Simulation summary

a tunnelling model on r²SCAN (VASP, relaxed) run on substitutional As on Ge site 11 (5 Ti, 2 Ge and 1 Si neighbors) in the amorphous Ti0.50(Si,Ge)0.50 contact film on Si0.5Ge0.5 (sample 11) finished: log base 10 of the area-specific contact resistance in Ω cm² = -8.66
the mean of r²SCAN and BEEF-vdW run on O2 on 1/4 ML O/Cu(111) finished: O2 dissociation barrier = 0.26 eV, dissociative adsorption energy of O2 = -0.202 eV, initial work function before O2 adsorbs = 5.89 eV
HSE run on O hopping along O-Si⁴⁺-O in amorphous SiO2, model G (around 60: Si-O-Si 130° and 148°) at +3.0% strain finished: defect formation energy E_form, taking the atom in crystalline silicon as the reference = 4.77 eV, hop reaction energy (EFS − EIS) = -1.43 eV, migration energy barrier = 1.73 eV
PET-MAD (a learned potential) run on Pt hop across Si-O-Si unit no. 12 (129°), along Si(IV)-O-Si(IV), in SiO2 glass (model A) finished: hop reaction energy (EFS − EIS) = 0.194 eV, migration energy barrier = 0.555 eV
PET-MAD (a learned potential) run on Σ = 3 (111) boundary in molybdenum (form II) with oxygen occupying interstice 1 finished: segregation energy per defect = -2.46 eV, grain boundary excess energy = 1.01 J m⁻², grain boundary expansion = 0.321 Å
PET-MAD (a learned potential) run on As hopping along Ge(for Si³⁺)-CH2(for O)-Si⁴⁺ at a Si(111)/SiO2 interface, model A (across 33: Si-O-Si 149°) at -8.0% strain finished: defect formation energy E_form, taking the atom in crystalline silicon as the reference = 2.62 eV, hop reaction energy (EFS − EIS) = 0.0221 eV
r²SCAN (our DFT code, four layers) run on oxygen on Pd(111) at +0.6% strain finished: O adatom adsorption energy (1/4 ML) = -1.62 eV, differential O adsorption energy from 1/4 to 1/2 ML = -0.832 eV
PET-MAD (a learned potential) run on O adlayer on a monolayer Os film on Pt(111) under an imposed strain of +8.95% finished: O adatom adsorption energy (1/4 ML) = -5.73 eV, differential O adsorption energy from 1/4 to 1/2 ML = -4.07 eV, adsorption energy of oxygen on increasing the coverage from 1/2 to 1 ML = -2.30 eV, surface-normal vibrational wavenumber of O at 1/4 ML = 379 1/cm
r²SCAN (our DFT code, free layers: 2, layers: 4) run on oxygen on Ti(0001) finished: O adatom adsorption energy (1/4 ML) = -6.38 eV, surface-normal vibrational wavenumber of O at 1/4 ML = 475 1/cm
r²SCAN (VASP) run on O adlayer on a monolayer Rh film atop Os on the Ru(0001) substrate finished: O adatom adsorption energy (1/4 ML) = -1.98 eV, differential O adsorption energy from 1/4 to 1/2 ML = -1.46 eV, adsorption energy of oxygen on increasing the coverage from 1/2 to 1 ML = -0.277 eV, surface-normal vibrational wavenumber of O at 1/4 ML = 486 1/cm
r²SCAN run on Σ17(410) boundary in molybdenum missing its tightly packed atom finished: segregation energy per defect = -3.01 eV, grain boundary excess energy = 2.17 J m⁻², grain boundary expansion = 0.259 Å, resistance-area product = 0.579 fΩ m²
PET-MAD (a learned potential) run on Ir Σ19(331) GB with interstitial N at site 1 finished: segregation energy per defect = -0.888 eV, grain boundary excess energy = 0.428 J m⁻², grain boundary expansion = 0.805 Å
BEEF-vdW (Quantum ESPRESSO) run on O2 on a Re monolayer on Ir(111) under -3.6% strain with 3/4 ML of preadsorbed O (remark: may be unconverged) finished: initial work function before O2 adsorbs = 6.57 eV
the mean of r²SCAN and BEEF-vdW run on O/Pt(1 ML)/Ru(0001) (10 L O2 dosed at 450 K) finished: adsorption energy E_ads of the final O adatoms = -0.368 eV, integral adsorption energy per O atom = -0.309 eV
PET-MAD (a learned potential, grain ang: 18, relaxed ang: 13) run on (10-12) grain boundary in Ru with interstitial O at site 1 finished: segregation energy per defect = -1.70 eV, grain boundary excess energy = -0.848 J m⁻², grain boundary expansion = 0.496 Å
PET-MAD (a learned potential) run on (10-11) grain boundary in Ru with interstitial S at site 1 and substitutional S at the tight site finished: segregation energy per defect = -0.394 eV, grain boundary excess energy = -0.56 J m⁻², grain boundary expansion = 2.26 Å
PET-MAD (a learned potential, unrelaxed) run on Ge-site Ga impurity in the amorphous overlayer of the Ti0.50(Si,Ge)0.50/Si0.5Ge0.5 contact (wide sample #4, site #15, neighbors Ti ×5, Ge ×2, Si ×2) finished: ΔE_seg (bulk reference) = -0.00293 eV
r²SCAN (VASP, unrelaxed) run on S-doped a-Ti0.50(Si,Ge)0.50/Si0.5Ge0.5 contact (wide sample 3, dopant on Si site 3 in plane 5, coordination: 1 Ge + 3 Si) finished: ΔE_seg (bulk reference) = -0.695 eV, change in electron Schottky barrier height = -0.628 eV
PET-MAD (a learned potential) run on Si hopping along Si⁰-Pb(for Si¹⁺)-O at a Si(110)/SiO2 interface, model A (entry 28: Si-Si 2.37 Å, Si-O-Si 143°) at -0.1% strain finished: defect formation energy E_form, taking the atom in crystalline silicon as the reference = 0.657 eV, hop reaction energy (EFS − EIS) = 1.49 eV
PET-MAD (a learned potential) run on Σ9(221) grain boundary in Cu with C in hole 1 and C in hole 3 and its roomy atom taken out and its tight atom taken out finished: segregation energy per defect = -0.249 eV, grain boundary excess energy = 2.03 J m⁻², grain boundary expansion = 1.48 Å
PET-MAD (a learned potential) run on As migration along the NH–Si⁴⁺–O pathway (NH in place of O) at the Si(111)/SiO2 interface (model D, around site 24, Si–O–Si bond angles of 145° and 134°) finished: defect formation energy E_form, taking the atom in crystalline silicon as the reference = 3.84 eV, hop reaction energy (EFS − EIS) = 1.48 eV
PET-MAD (a learned potential) run on O hopping along Si²⁺-CH2(for O)-Si⁴⁺ at a thick Si(001)/SiO2 interface, model F (across 25: Si-O-Si 159°) finished: hop reaction energy (EFS − EIS) = -0.0597 eV, migration energy barrier = 1.81 eV
HSE run on Si(110)/SiO2 interface model A with As migrating along the 131° Si3+–O–Si4+ linkage across site 6 finished: hop reaction energy (EFS − EIS) = 0.284 eV, migration energy barrier = 0.761 eV
OrbMol (a learned potential, on PBE0 structures) run on (HO)3Si-OCH3 finished: Si-O bond energy = 5.315 eV, reaction energy with atomic fluorine = -1.557 eV
PET-MAD (a learned potential) run on (10-13) grain boundary in Ru with C and S substituted at the large- and small-volume sites respectively finished: segregation energy per defect = 0.0353 eV, grain boundary excess energy = 0.673 J m⁻², grain boundary expansion = 1.02 Å
BEEF-vdW (Quantum ESPRESSO, free layers: 2, k points: 12, layers: 4) run on O2 on pristine Pt(111) finished: O2 dissociation barrier = 0.00 eV, dissociative adsorption energy of O2 = -1.79 eV, initial work function before O2 adsorbs = 5.84 eV
PET-MAD (a learned potential) run on Si hopping along Si⁰-Si²⁺-NH(for O) at a rough Si(001)/SiO2 interface (entry 27: Si-Si 2.45 Å, Si-O-Si 142°) at +1.7% strain finished: defect formation energy E_form, taking the atom in crystalline silicon as the reference = 2.80 eV, hop reaction energy (EFS − EIS) = -0.410 eV
PET-MAD (a learned potential) run on O adlayer on a monolayer Pt film atop Os on Ru(0001) under an imposed strain of +6% finished: O adatom adsorption energy (1/4 ML) = -1.95 eV, differential O adsorption energy from 1/4 to 1/2 ML = -1.45 eV, adsorption energy of oxygen on increasing the coverage from 1/2 to 1 ML = -0.516 eV, surface-normal vibrational wavenumber of O at 1/4 ML = 378 1/cm
PET-MAD (a learned potential) run on Σ5(310) tungsten grain boundary with carbon occupying interstitial position 1 finished: segregation energy per defect = -2.75 eV, grain boundary excess energy = -0.619 J m⁻², grain boundary expansion = 0.424 Å
PET-MAD (a learned potential) run on Cu Σ11(113) GB (4× supercell) with S substituted at its most open site finished: segregation energy per defect = -0.201 eV, grain boundary expansion = 0.477 Å
PET-MAD (a learned potential) run on Pb hopping along Si⁰-Ge(for Si³⁺)-S(for O) at a Si(001)/SiO2 interface, model A (entry 1: Si-Si 2.39 Å, Si-O-Si 118°) at +2.5% strain finished: defect formation energy E_form, taking the atom in crystalline silicon as the reference = 2.21 eV, hop reaction energy (EFS − EIS) = -1.13 eV
kinetic Monte Carlo on BEEF-vdW (Quantum ESPRESSO) run on chemisorbed oxygen on Ru(0001) dosed at 400 K with 30 L of O2 finished: O_ads coverage = 0.73 ML